{"compound": "bare GaN(10-10)", "system": "Mo atom (bonded to 6 C, and to Ga of the surface) of intact adsorbed Mo(CO)6, coverage 1.01 per nm²", "method": "r2SCAN ΔSCF on r2SCAN+rVV10 geometries", "remark": "not checked against measurements; less sure for a transition metal in a compound", "core-level Mo 3d5/2 binding-energy shift (relative to Mo bonded to 6 C in gaseous hexacarbonylmolybdenum) [eV]": -0.89, "initial-state part of the Mo 3d5/2 shift (relative to Mo bonded to 6 C in gaseous hexacarbonylmolybdenum) [eV]": 0.58, "final-state (screening) part of the Mo 3d5/2 shift (relative to Mo bonded to 6 C in gaseous hexacarbonylmolybdenum) [eV]": -1.47}